DFT results

| Crystal | Space group | Theory | Bulk modulus K [GPa] |
|---|---|---|---|
| YGeB | #187 | DFT-r2SCAN | 121 |